DFT results

According to PBE+D3, NbI5 (niobium pentaiodide) (P-1) has a computed smallest valence-to-conduction band separation at the same k-point of 0.74 eV.